Computed values

crystal	system	theory	remark	result
amorphous Ga-Zn oxide (Ga:Zn = 1:1)	Ga atom (neighbours O at 1.83, 1.86, 1.86 and 1.87 Å; nearest metal Ga at 2.91 Å; 2.4 Å from the defect) at interstitial H (charge +1; as a hydroxyl; nearest metals Ga at 2.4 Å, Zn at 2.4 Å, Ga at 2.7 Å, Ga at 2.7 Å and Zn at 2.9 Å)	r2SCAN	not checked against measurements; a learned potential made the glass; includes a lasting rearrangement of the glass; without the cell's charged background, about 0.2 eV higher per unit of positive charge; with the core hole its sign may differ	initial-state contribution to the Ga 1s binding energy shift from the average over Ga atoms in the defect-free film 0.45 eV; defect-induced initial-state shift in the Ga 1s binding energy of the same atom 0.40 eV
amorphous ternary oxide containing indium and gallium in a mole ratio of 2 to 1	Ga atom (bonded to 5 O; 2.41 Å from the defect) at interstitial H (charge +1; as a hydroxyl; nearest metals Ga at 2.4 Å, Ga at 2.4 Å, Ga at 2.4 Å, In at 2.8 Å and In at 2.9 Å)	r2SCAN	not checked against measurements; a learned potential made the glass; without the cell's charged background, about 0.2 eV higher per unit of positive charge; with the core hole its sign may differ	initial-state contribution to the Ga 1s binding energy shift from the average over Ga atoms in the defect-free film 0.45 eV; defect-induced initial-state shift in the Ga 1s binding energy of the same atom 0.40 eV
amorphous InGaZnO4	Ga atom (bonded to 4 O; 3.65 Å from the defect) at an O vacancy with one H 2.3 Å away (charge -1; as H on metal; the missing O was bonded to 3 In and 1 Ga; the metals nearest to the vacant site are In at 1.9 Å, In at 1.9 Å, Ga at 2.1 Å, In at 2.6 Å and Ga at 3.6 Å)	r2SCAN	not checked against measurements; a learned potential made the glass; it may ionize in a larger cell; metals trap two of the electrons, and in HSE06 such forms are almost never as stable as charge +1; without the cell's charged background, about 0.2 eV higher per unit of positive charge; with the core hole its sign may differ	initial-state contribution to the Ga 1s binding energy shift from the average over Ga atoms in the defect-free film 0.10 eV; defect-induced initial-state shift in the Ga 1s binding energy of the same atom 0.20 eV
amorphous ternary oxide containing gallium and zinc in a mole ratio of 5 to 1	Ga atom (with a share of the trapped electrons; neighbours O at 1.85, 1.88 and 1.90 Å; nearest metal Ga at 2.45 Å; 1.61 Å from the defect) at an O vacancy (charge 0; the missing O was bonded to 2 Ga and 1 Zn; nearest metals Ga at 1.6 Å, Ga at 1.6 Å, Zn at 2.3 Å, Ga at 2.9 Å and Ga at 3.2 Å)	r2SCAN	not checked against measurements; a learned potential made the glass; with the core hole its sign may differ	initial-state contribution to the Ga 1s binding energy shift from the average over Ga atoms in the defect-free film -0.15 eV; defect-induced initial-state shift in the Ga 1s binding energy of the same atom 0.22 eV
amorphous ternary oxide containing gallium and zinc in a mole ratio of 2 to 1	Ga atom (bonded to 4 O; 3.51 Å from the defect) at an O vacancy with two H 3.4 and 5.8 Å away (charge +2; as one H on metal and a hydroxyl; the missing O was bonded to 2 Ga and 1 Zn; the metals nearest to the vacant site are Ga at 1.7 Å, Ga at 2.0 Å, Zn at 2.2 Å, Ga at 3.3 Å and Zn at 3.4 Å)	r2SCAN	not checked against measurements; a learned potential made the glass; includes a lasting rearrangement of the glass; without the cell's charged background, about 0.2 eV higher per unit of positive charge; with the core hole its sign may differ	initial-state contribution to the Ga 1s binding energy shift from the average over Ga atoms in the defect-free film -0.11 eV; defect-induced initial-state shift in the Ga 1s binding energy of the same atom 0.07 eV
amorphous In-Ga oxide (In:Ga = 1:2)	Ga atom (neighbours O at 1.82, 1.83, 1.84 and 1.97 Å; nearest metal Ga at 3.07 Å; 2.31 Å from the defect) at interstitial H (charge +1; as a hydroxyl; nearest metals Ga at 2.3 Å, In at 2.6 Å, In at 2.6 Å, Ga at 2.7 Å and Ga at 2.7 Å)	r2SCAN	not checked against measurements; a learned potential made the glass; without the cell's charged background, about 0.2 eV higher per unit of positive charge; with the core hole its sign may differ	initial-state contribution to the Ga 1s binding energy shift from the average over Ga atoms in the defect-free film 0.15 eV; defect-induced initial-state shift in the Ga 1s binding energy of the same atom 0.37 eV
amorphous ternary oxide containing indium and gallium in a mole ratio of 1 to 5	Ga atom (bonded to 4 O; 2.66 Å from the defect) at interstitial H (charge +1; as a hydroxyl; nearest metals Ga at 2.4 Å, Ga at 2.5 Å, In at 2.5 Å, Ga at 2.7 Å and Ga at 3.3 Å)	r2SCAN	not checked against measurements; a learned potential made the glass; without the cell's charged background, about 0.2 eV higher per unit of positive charge; with the core hole its sign may differ	initial-state contribution to the Ga 1s binding energy shift from the average over Ga atoms in the defect-free film 0.14 eV; defect-induced initial-state shift in the Ga 1s binding energy of the same atom 0.16 eV
non-crystalline Ga₂O₃	Ga atom (bonded to 4 O; 3.27 Å from the defect) at an O vacancy (charge 0; the missing O was bonded to 3 Ga; nearest metals Ga at 1.6 Å, Ga at 1.8 Å, Ga at 2.1 Å, Ga at 3.1 Å and Ga at 3.3 Å)	r2SCAN	not checked against measurements; a learned potential made the glass; with the core hole its sign may differ	initial-state contribution to the Ga 1s binding energy shift from the average over Ga atoms in the defect-free film 0.31 eV; defect-induced initial-state shift in the Ga 1s binding energy of the same atom 0.01 eV
amorphous In-Ga-Zn oxide (In:Ga:Zn = 2:3:1)	Ga atom (neighbours O at 1.83, 1.87, 1.93, 2.03 and 2.09 Å; nearest metal Ga at 3.01 Å; 2.85 Å from the defect) at interstitial H (charge +1; as a hydroxyl; nearest metals Ga at 2.6 Å, Ga at 2.6 Å, In at 2.7 Å, Zn at 2.8 Å and Ga at 2.8 Å)	r2SCAN	not checked against measurements; a learned potential made the glass; includes a lasting rearrangement of the glass; without the cell's charged background, about 0.2 eV higher per unit of positive charge; with the core hole its sign may differ	initial-state contribution to the Ga 1s binding energy shift from the average over Ga atoms in the defect-free film -0.01 eV; defect-induced initial-state shift in the Ga 1s binding energy of the same atom 0.32 eV
amorphous oxide with a metal composition of In:Ga:Zn = 3:1:2	Ga atom (with a share of the trapped electrons; neighbours O at 1.88, 1.88, 2.08 and 2.14 Å; nearest metal In at 2.71 Å; 1.79 Å from the defect) at an O vacancy with one H 2.3 Å away (charge -1; as H on metal; the missing O was bonded to 3 In and 1 Ga; the metals nearest to the vacant site are Ga at 1.8 Å, In at 2.1 Å, In at 2.3 Å, In at 2.7 Å and Zn at 3.0 Å)	r2SCAN	not checked against measurements; a learned potential made the glass; the structure isn't a minimum in HSE06; it may ionize in a larger cell; metals trap two of the electrons, and in HSE06 such forms are almost never as stable as charge +1; without the cell's charged background, about 0.2 eV higher per unit of positive charge; with the core hole its sign may differ	initial-state contribution to the Ga 1s binding energy shift from the average over Ga atoms in the defect-free film -0.02 eV; defect-induced initial-state shift in the Ga 1s binding energy of the same atom 0.01 eV
amorphous oxide with a metal composition of In:Ga:Zn = 2:1:1	Ga atom (bonded to 4 O; 2.84 Å from the defect) at interstitial H (charge -1; as H on metal; nearest metals Ga at 1.6 Å, In at 2.6 Å, Ga at 2.7 Å, Zn at 2.7 Å and Ga at 2.8 Å)	r2SCAN	not checked against measurements; a learned potential made the glass; usually not the lowest form at this charge; without the cell's charged background, about 0.2 eV higher per unit of positive charge; with the core hole its sign may differ	initial-state contribution to the Ga 1s binding energy shift from the average over Ga atoms in the defect-free film 0.07 eV; defect-induced initial-state shift in the Ga 1s binding energy of the same atom -0.06 eV
amorphous oxide with a metal composition of In:Ga:Zn = 1:3:6	Ga atom (bonded to 4 O; 3.49 Å from the defect) at an O vacancy holding one H (charge +1; as H on metal; the missing O was bonded to 2 Ga and 2 Zn; nearest metals Zn at 1.8 Å, Ga at 1.9 Å, Ga at 2.4 Å, Zn at 2.4 Å and Ga at 3.5 Å)	r2SCAN	not checked against measurements; a learned potential made the glass; without the cell's charged background, about 0.2 eV higher per unit of positive charge; with the core hole its sign may differ	initial-state contribution to the Ga 1s binding energy shift from the average over Ga atoms in the defect-free film 0.18 eV; defect-induced initial-state shift in the Ga 1s binding energy of the same atom 0.02 eV
amorphous oxide with a metal composition of In:Ga:Zn = 1:4:1	Ga atom (bonded to 4 O; 3.74 Å from the defect) at an O vacancy (charge +2; the missing O was bonded to 2 Ga and 1 Zn; nearest metals Zn at 2.0 Å, Ga at 2.3 Å, Ga at 2.6 Å, In at 3.0 Å and Ga at 3.7 Å)	r2SCAN	not checked against measurements; a learned potential made the glass; includes a lasting rearrangement of the glass; without the cell's charged background, about 0.2 eV higher per unit of positive charge; with the core hole its sign may differ	initial-state contribution to the Ga 1s binding energy shift from the average over Ga atoms in the defect-free film -0.18 eV; defect-induced initial-state shift in the Ga 1s binding energy of the same atom -0.22 eV
amorphous oxide with a metal composition of In:Ga:Zn = 2:1:3	Ga atom (bonded to 4 O; 3.03 Å from the defect) at interstitial H (charge +1; as a hydroxyl; nearest metals Ga at 2.4 Å, Zn at 2.6 Å, Zn at 2.7 Å, In at 2.7 Å and Ga at 3.0 Å)	r2SCAN	not checked against measurements; a learned potential made the glass; without the cell's charged background, about 0.2 eV higher per unit of positive charge; with the core hole its sign may differ	initial-state contribution to the Ga 1s binding energy shift from the average over Ga atoms in the defect-free film 0.28 eV; defect-induced initial-state shift in the Ga 1s binding energy of the same atom 0.08 eV
amorphous oxide with a metal composition of In:Ga:Zn = 3:1:1	Ga atom (bonded to 4 O; 3.31 Å from the defect) at an O vacancy holding two H (charge +2; as one H on metal and a hydroxyl; the missing O was bonded to 2 In and 1 Ga; nearest metals Ga at 1.7 Å, In at 2.3 Å, In at 2.9 Å, In at 3.3 Å and Zn at 3.4 Å)	r2SCAN	not checked against measurements; a learned potential made the glass; includes a lasting rearrangement of the glass; without the cell's charged background, about 0.2 eV higher per unit of positive charge; with the core hole its sign may differ	initial-state contribution to the Ga 1s binding energy shift from the average over Ga atoms in the defect-free film 0.10 eV; defect-induced initial-state shift in the Ga 1s binding energy of the same atom 0.13 eV
amorphous ternary oxide containing indium and gallium in a mole ratio of 1 to 1	Ga atom (bonded to 5 O; 3.43 Å from the defect) at interstitial H (charge -1; as a hydroxyl; nearest metals Ga at 2.4 Å, In at 2.5 Å, In at 2.6 Å, Ga at 3.1 Å and In at 3.2 Å)	r2SCAN	not checked against measurements; a learned potential made the glass; metals trap two of the electrons, and in HSE06 such forms are almost never as stable as charge +1; includes a lasting rearrangement of the glass; without the cell's charged background, about 0.2 eV higher per unit of positive charge; with the core hole its sign may differ	initial-state contribution to the Ga 1s binding energy shift from the average over Ga atoms in the defect-free film -0.05 eV; defect-induced initial-state shift in the Ga 1s binding energy of the same atom -0.16 eV
amorphous ternary oxide containing indium and gallium in a mole ratio of 3 to 1	Ga atom (neighbours O at 1.83, 1.83, 1.84 and 1.87 Å; nearest metal Ga at 3.14 Å), pristine structure from quench run 6	r2SCAN	not checked against measurements; a learned potential made the glass	initial-state contribution to the Ga 1s binding energy shift from the average over Ga atoms in the defect-free film -0.06 eV
amorphous ternary oxide containing gallium and zinc in a mole ratio of 1 to 5	Ga atom (bonded to 4 O; 3.87 Å from the defect) at interstitial H (charge -1; as H on metal; nearest metals Zn at 1.5 Å, Zn at 2.0 Å, Zn at 2.7 Å, Zn at 2.8 Å and Zn at 3.0 Å)	r2SCAN	not checked against measurements; a learned potential made the glass; usually not the lowest form at this charge; without the cell's charged background, about 0.2 eV higher per unit of positive charge; with the core hole its sign may differ	initial-state contribution to the Ga 1s binding energy shift from the average over Ga atoms in the defect-free film -0.23 eV; defect-induced initial-state shift in the Ga 1s binding energy of the same atom -0.02 eV
amorphous oxide with a metal composition of In:Ga:Zn = 3:2:1	Ga atom (bonded to 6 O; 3.80 Å from the defect) at an O vacancy (charge 0; the missing O was bonded to 2 In, 1 Ga and 1 Zn; nearest metals In at 1.7 Å, Ga at 1.8 Å, Zn at 2.2 Å, In at 2.4 Å and In at 3.4 Å)	r2SCAN	not checked against measurements; a learned potential made the glass; with the core hole its sign may differ	initial-state contribution to the Ga 1s binding energy shift from the average over Ga atoms in the defect-free film -0.14 eV; defect-induced initial-state shift in the Ga 1s binding energy of the same atom -0.02 eV
amorphous oxide with a metal composition of In:Ga:Zn = 2:1:2	Ga atom (bonded to 4 O; 3.29 Å from the defect) at an O vacancy (charge +2; the missing O was bonded to 1 In, 1 Ga and 1 Zn; nearest metals Ga at 1.9 Å, Zn at 2.0 Å, In at 2.6 Å, Ga at 3.3 Å and Ga at 3.3 Å)	r2SCAN	not checked against measurements; a learned potential made the glass; includes a lasting rearrangement of the glass; without the cell's charged background, about 0.2 eV higher per unit of positive charge; with the core hole its sign may differ	initial-state contribution to the Ga 1s binding energy shift from the average over Ga atoms in the defect-free film 0.02 eV; defect-induced initial-state shift in the Ga 1s binding energy of the same atom -0.04 eV
amorphous oxide with a metal composition of In:Ga:Zn = 1:3:2	Ga atom (bonded to 4 O; 3.78 Å from the defect) at interstitial H (charge -1; as H on metal; nearest metals Zn at 1.6 Å, Ga at 1.9 Å, Ga at 2.7 Å, Zn at 2.7 Å and Zn at 3.6 Å)	r2SCAN	not checked against measurements; a learned potential made the glass; usually not the lowest form at this charge; without the cell's charged background, about 0.2 eV higher per unit of positive charge; with the core hole its sign may differ	initial-state contribution to the Ga 1s binding energy shift from the average over Ga atoms in the defect-free film -0.31 eV; defect-induced initial-state shift in the Ga 1s binding energy of the same atom -0.07 eV